Calculated properties

When ordered CaSn0.5Ge0.5Se2 (P2/m) (-1.5% biaxial strain in the (001) plane) is calculated with r²SCAN, the distance from Ca to its farthest first-shell neighbor is 2.985 angstrom and the ε⊥ (normal to the (001) plane) is 1.292 %.

When Ca2NiPtGa (Imm2) is calculated with r²SCAN, the distance from Ca to its farthest first-shell neighbor is 3.558 angstrom.

When CaMg5Se6 (C2/m) (-1% biaxial strain in the (100) plane) is calculated with r²SCAN, the distance from Ca to its farthest first-shell neighbor is 2.867 angstrom and the ε⊥ (normal to the (100) plane) is 0.571 %.

When dicalcium stannate (Ca2SnO4) (Pbam) (-1.5% biaxial strain in the (001) plane) is calculated with HSE06, the distance from Ca to its farthest first-shell neighbor is 2.740 angstrom and the ε⊥ (normal to the (001) plane) is 0.893 %.

When ordered Sr0.2Ca0.8O (C2/m) (-1.6% biaxial strain in the (001) plane) is calculated with r²SCAN, the distance from Ca to its farthest first-shell neighbor is 2.503 angstrom and the ε⊥ (normal to the (001) plane) is 0.955 %.

We ran r²SCAN on Ca3MgO4 (Cmmm) (-0.8% uniaxial strain along [001]) and found that its distance from Ca to its farthest first-shell neighbor is 2.402 angstrom and its average transverse strain is 0.189 %.